Calculated properties

Formula  Space group  System  lab value  Theory  Remark  Result
Nb3Ta2C5  Immm, orthorhombic  +1.5% axial strain along [100] at fixed cross-section  -  PBE  -  density of states within about 0.2 eV of the Fermi energy 0.359 states/eV per atom
KBr  Fm-3m  on the lattice of KCl  unstrained KBr (Fm-3m): refractive index = 1.539 (at 1701.2 nm, 295.15 K); unstrained KBr (NaCl type, Fm-3m): electronic permittivity = 2.33  PBEsol  -  average electronic part of the relative permittivity 2.811; direction-averaged n(0) 1.677; signed birefringence (nε − nω) 0.000
V2NbTaO10  Amm2, orthorhombic  biaxially strained by +3% in the (001) plane  -  HSE06  -  calculated minimum direct band gap 3.064 eV
Cd2SeTe  R3m, rhombohedral  biaxially strained by +2.4% in the (0001) plane  -  bond-order (force field)  without LO-TO splitting  ω_max(Γ) 208 cm^-1